When monoclinic Sc₆P₂Se₃S (C2/m) is calculated with DFT-r2SCAN, the (ρλ)_max (worst transport axis) is 29.5 ×10⁻¹⁶ Ω m². When tetragonal Zr₅RhCu₄ (P4/mmm) is calculated with DFT-r2SCAN, the (ρλ)_max (worst transport axis) is 94.5 ×10⁻¹⁶ Ω m². We ran DFT-r2SCAN on monoclinic Ba₃Pd₄Sn₂ (C2/m) and found that its (ρλ)_max (worst transport axis) is 114 ×10⁻¹⁶ Ω m². We ran DFT-r2SCAN on orthorhombic MgNiSi₂ (Cmcm) and found that its (ρλ)_max (worst transport axis) is 20.4 ×10⁻¹⁶ Ω m². We ran DFT-r2SCAN on hexagonal MgAg₂In (P6₃/mmc) and found that its (ρλ)_max (worst transport axis) is 14.6 ×10⁻¹⁶ Ω m². When trigonal BaSrPtAu (P3m1) is calculated with DFT-r2SCAN, the (ρλ)_max (worst transport axis) is 40.9 ×10⁻¹⁶ Ω m². We ran DFT-r2SCAN on monoclinic ZrTi₂Ni₃PdAs₄ (Pm) and found that its (ρλ)_max (worst transport axis) is 217 ×10⁻¹⁶ Ω m². We ran DFT-r2SCAN on orthorhombic ThOs₂B₂ (Fddd) and found that its (ρλ)_max (worst transport axis) is 29.4 ×10⁻¹⁶ Ω m². When triclinic LaNiC (P-1) is calculated with DFT-r2SCAN, the (ρλ)_max (worst transport axis) is 22.4 ×10⁻¹⁶ Ω m². We ran DFT-r2SCAN on SrPdPtSn2 (I-4m2) and found that its (ρλ)_max (worst transport axis) is 16.1 ×10⁻¹⁶ Ω m². When AgAu6Ga2 (Amm2) is calculated with DFT-r2SCAN, the (ρλ)_max (worst transport axis) is 15.6 ×10⁻¹⁶ Ω m². When monoclinic Rh₂SbTe₃ (Pm) is calculated with DFT-r2SCAN, the (ρλ)_max (worst transport axis) is 29.2 ×10⁻¹⁶ Ω m². We ran DFT-r2SCAN on monoclinic MgSc₅N₆ (C2/m) and found that its (ρλ)_max (worst transport axis) is 22.8 ×10⁻¹⁶ Ω m². When tetragonal CaCu₉Cd₂ (P4/mbm) is calculated with DFT-r2SCAN, the (ρλ)_max (worst transport axis) is 13.6 ×10⁻¹⁶ Ω m². When rhombohedral YHf₂Zn₉ (R-3m) is calculated with DFT-r2SCAN, the (ρλ)_max (worst transport axis) is 14.9 ×10⁻¹⁶ Ω m² and the charge-current spin polarization Pj is -1 %. We ran DFT-r2SCAN on orthorhombic CaPt₅As₂ (Immm) and found that its (ρλ)_max (worst transport axis) is 27.0 ×10⁻¹⁶ Ω m². When tetragonal Sr₄AuGa (P4/mmm) is calculated with r2SCAN+rVV10, the (ρλ)_max (worst transport axis) is 63.3 ×10⁻¹⁶ Ω m². We ran DFT-r2SCAN on La3Mg2Zn (Cmmm) and found that its (ρλ)_max (worst transport axis) is 21.7 ×10⁻¹⁶ Ω m². When hexagonal TaCoAs (P-62m) is calculated with DFT-r2SCAN, the (ρλ)_max (worst transport axis) is 25.0 ×10⁻¹⁶ Ω m². When Sr5Mg4Al (P4/mmm) is calculated with DFT-r2SCAN, the (ρλ)_max (worst transport axis) is 22.4 ×10⁻¹⁶ Ω m². When triclinic YScMg₃ (P-1) is calculated with DFT-r2SCAN, the (ρλ)_max (worst transport axis) is 25.5 ×10⁻¹⁶ Ω m² and the charge-current spin polarization Pj is -6 %. We ran DFT-r2SCAN on tetragonal Zr₄AlGe (P4/mcc) and found that its (ρλ)_max (worst transport axis) is 18.1 ×10⁻¹⁶ Ω m². We ran DFT-r2SCAN on Hf2Mn4Ga3C3 (C2/c) and found that its (ρλ)_max (worst transport axis) is 32.4 ×10⁻¹⁶ Ω m² and its charge-current spin polarization Pj is 1 %. When orthorhombic Ba₂Zn₃Ga₅ (Ibam) is calculated with DFT-r2SCAN, the (ρλ)_max (worst transport axis) is 22.7 ×10⁻¹⁶ Ω m².